{"compound": "theta-aluminum oxide", "space_group": "No. 12", "system": "complex of Hf at the Al position and Hf at the Al position, charge +1, spin 1/2, on the Al site with 6 O at a mean 1.93 Å and the Al site with 6 O at a mean 1.93 Å, about Cs symmetry, nucleus: O with 2 Al at 1.79 to 1.94 Å and 2 Hf at 2.15 to 2.16 Å, 2.15 Å from the atom with the most spin", "method": "HSE06", "isotropic ¹⁷O hyperfine coupling a [MHz]": 2.39, "axial ¹⁷O hyperfine coupling b (A∥ = a + 2b) [MHz]": -4.35, "quadrupole coupling eQVzz/h of ¹⁷O [MHz]": -1.74, "field-gradient asymmetry η": 0.27, "net spin on the atom (in its Voronoi cell) [electrons]": 0.066, "net p spin on the atom (in its PAW sphere) [electrons]": 0.001}
{"compound": "wurtzite GaN", "space_group": "P63mc", "system": "interstitial Rh, charge +2, spin 1/2, about Cs symmetry, nucleus: Ga with 4 N at 1.82 to 2.11 Å and 1 Rh at 2.30 Å, 2.3 Å from the atom with the most spin, mean of 2 alike", "method": "HSE06", "remark": "the isotropic part lacks core polarization", "isotropic ⁶⁹Ga hyperfine coupling a [MHz]": -44.4, "axial ⁶⁹Ga hyperfine coupling b (A∥ = a + 2b) [MHz]": 2.63}
{"compound": "H2(ads) → 2 H(ads) on Al-terminated RuAl(100), Al precoverage 14.9 nm⁻²", "system": "A = 1.07 nm²", "method": "harmonic transition-state theory on optB88-vdW//rev-vdW-DF2", "remark": "the same calculation in rev-vdW-DF2 missed its lab check on clean surfaces' barriers; the layer is metastable", "log10 of the forward rate constant in s⁻¹ (200 °C)": 3.8, "log10 of the forward rate constant in s⁻¹ (300 °C)": 4.8, "log10 of the forward rate constant in s⁻¹ (400 °C)": 5.6, "log10 of the backward rate constant in s⁻¹ (300 °C, per site at unit coverages)": 5.0, "log10 of the reaction probability per collision from the gas (300 °C)": -6.5}
{"compound": "hydroxylated (-111) surface of monoclinic ZrO2 with 4.5 bridging OH groups per nm²", "system": "F atom (in CF; bonded to C) of reacted CF2 (split into CHFO (with OH from the slab, on Zr) and F (on Zr)), adsorbate coverage of 0.75 per nm²", "method": "PBEsol ΔSCF on r2SCAN+rVV10 geometries", "remark": "its lab check passed, but had no case like this; other products may be lower; less sure, as electrons probably drifted into a level that the hole pulls down", "core-level F 1s binding energy (from the vacuum level of the adsorbate-free surface, calibrated to one measured line) [eV]": 693.35}
{"compound": "bare monoclinic WO3(001)", "system": "reaction H2S → SH* + H* (dissociative adsorption), 1.08 nm² cell", "method": "r2SCAN+rVV10", "H-O distance at the transition state (a bond that the reaction forms) [Å]": 1.11, "S-W distance at the transition state (a bond that the reaction forms) [Å]": 2.63, "H-S distance at the transition state (a bond that the reaction breaks) [Å]": 1.76, "lower bound on the transition state's imaginary frequency [cm-1]": 210}
{"compound": "BCl3 adsorption on the pristine WC(0001) slab with W termination", "system": "adsorbed without dissociation, 1.14/nm²", "method": "r2SCAN+rVV10", "remark": "at best metastable, as a reacted form is lower in r2SCAN+rVV10", "net Bader charge on the adsorbate [e]": -0.97, "work function change on adsorption [eV]": -0.33}
{"compound": "monoclinic hafnia", "space_group": "No. 14", "system": "Ir at the Hf position, charge -2, spin 1/2, about C1 symmetry, nucleus: Hf with 7 O at 2.05 to 2.27 Å and 1 Ir at 2.85 Å, 2.85 Å from the atom with the most spin", "method": "HSE06", "remark": "hardly checked against measurements for such a metal; this charge is never the stable one; the isotropic part lacks core polarization", "isotropic ¹⁷⁷Hf hyperfine coupling a [MHz]": -5.33, "axial ¹⁷⁷Hf hyperfine coupling b (A∥ = a + 2b) [MHz]": -0.42}
{"compound": "bimolecular gas-phase exchange Ru(CH3)2Cl2 + Al(CH3)3 → Ru(CH3)3Cl + Al(CH3)2Cl", "method": "transition-state theory with Eckart tunneling on ωB97M-V//ωB97X-D3(BJ)", "remark": "not checked against measurements; in ωB97M-V at 300 °C it's limited by collisions, so only an upper bound; needs a change of spin, so may be far slower; overstated, as the saddle lies below the reactants", "log10 of the rate constant in cm³ molecule⁻¹ s⁻¹ (100 °C, triplet path, high-pressure limit)": -9.5, "log10 of the rate constant in cm³ molecule⁻¹ s⁻¹ (200 °C, triplet path, high-pressure limit)": -9.5, "log10 of the rate constant in cm³ molecule⁻¹ s⁻¹ (300 °C, triplet path, high-pressure limit)": -9.5, "log10 of the rate constant in cm³ molecule⁻¹ s⁻¹ (400 °C, triplet path, high-pressure limit)": -9.7}
{"compound": "grain-boundary diffusion of Al along the Σ11 (113)[1-10] symmetric tilt boundary of fcc Ir", "method": "RPBE", "remark": "the same calculation in r2SCAN missed its lab check", "migration barrier of the pair of substitutional Al and a vacancy on Ir sites (along [1-10]) [eV]": 1.21, "migration barrier of the pair of substitutional Al and a vacancy on Ir sites (along [33-2]) [eV]": 2.29}
{"compound": "a-In-Zn-O (cation ratio In:Zn = 1:2)", "system": "Zn atom (bonded to 4 O; 2.52 Å from the defect) at interstitial H (charge -1; as a hydroxyl; nearest metals Zn at 2.3 Å, Zn at 2.5 Å, In at 2.6 Å, In at 2.6 Å and In at 2.8 Å)", "method": "LAK on r2SCAN geometries", "remark": "such values missed their lab check; a learned potential made the glass; it may ionize in a larger cell; metals trap two of the electrons, and in HSE06 such forms are almost never as stable as charge +1; includes a lasting rearrangement of the glass", "quadrupole coupling C_Q of ⁶⁷Zn [MHz]": -19.3}
{"compound": "supported Pd_5 cluster on the θ-TaN(0001) surface with a complete NH layer in the next N positions", "system": "most stable structure located, not reacted with the substrate", "method": "r2SCAN+rVV10", "remark": "this method missed its lab check; the program warned about an electronic state; the slab's magnetism may be an artefact; an idealized termination", "binding energy per atom against isolated adatoms (positive if bound) [eV]": 1.10, "energy to detach one atom as an isolated adatom [eV]": 1.49, "binding energy per atom against free atoms (positive if bound) [eV]": 2.47}
{"compound": "unsupported (0001) nanosheet of 6 cation layers taken from the wurtzite polymorph of ZnO (P6_3mc)", "system": "2×2 slab model with a 36 Å² cross section, F⁻/H⁺ added to the positive/negative side, 2 per side", "method": "LDA on r2SCAN+rVV10 geometries", "remark": "not checked against measurements; the bare film is only metastable", "energy change from the bare film (per pair of charges put on the faces, taking up HF, negative if favorable) [eV]": -2.917}